DFT results

1. RbKV2H6 (P-6m2): r2SCAN+rVV10 largest atomic moment 1.66 μB, magnetisation 0.00 T, lead of parallel spins over the best other order -339 meV per magnetic atom
2. EuAu2F8 (#97): r²SCAN largest atomic moment 6.26 μB, magnetisation 0.47 T, size of the spin polarisation at Fermi level 100 %, lead of parallel spins over the best other order 29 meV per magnetic atom
3. RbTiTe2 (R3m): r2SCAN+rVV10 (remark: the magnetic order is undecided) largest atomic moment 0.90 μB, magnetisation 0.00 T, lead of parallel spins over the best other order 0.0 meV per magnetic atom
4. CeNi6In3 (#191): GGA-PBE largest atomic moment 0.30 μB, magnetisation 0.02 T, size of the spin polarisation at Fermi level 26 %, lead of parallel spins over the best other order 0.0 meV per magnetic atom
5. Os2MnAl (#225): r²SCAN largest atomic moment 2.73 μB, magnetisation 0.00 T, size of the spin polarisation at Fermi level 0.0 %, lead of parallel spins over the best other order -41.6 meV per magnetic atom
6. KNa2NiO2 (I4/mmm): r²SCAN largest atomic moment 0.81 μB, magnetisation 0.00 T, lead of parallel spins over the best other order -177 meV per magnetic atom
7. Ca2ScRuO6 (#14): r²SCAN largest atomic moment 1.57 μB, magnetisation 0.00 T, lead of parallel spins over the best other order -40 meV per magnetic atom
8. NiPd2F9 (#150): r2SCAN+U largest atomic moment 1.75 μB, magnetisation 0.08 T, lead of parallel spins over the best other order -21 meV per magnetic atom
9. AgMnCrO4 (#74): r2SCAN+U largest atomic moment 2.92 μB, magnetisation 0.88 T, lead of parallel spins over the best other order 14 meV per magnetic atom
10. U2FeOs (#198): r²SCAN largest atomic moment 2.40 μB, magnetisation 0.03 T, size of the spin polarisation at Fermi level 18 %
11. trirutile-type lithium hexafluoromolybdate(IV) (#136): r2SCAN+U (remark: the magnetic order is undecided) largest atomic moment 1.11 μB, magnetisation 0.23 T, lead of parallel spins over the best other order 0.0 meV per magnetic atom
12. GdPdZn (P-62m): r²SCAN largest atomic moment 7.11 μB, magnetisation 0.00 T, size of the spin polarisation at Fermi level 0.0 %, lead of parallel spins over the best other order -5 meV per magnetic atom